DFT results

PdAuGa2 (space group P4/mmm) by HSE06 hybrid DFT (remark: doubtful) -> mean Fermi velocity ⟨vF⟩ 11.68 10⁵ m/s